Computed values

When Ni3Sr2O5 (#71) is calculated with PBEsol+DMFT, the long-time d-shell moment in the paramagnet (maximum over sites) is 1.866 μ_B and the maximum short-time (τ = 0) d-shell moment is 1.905 μ_B.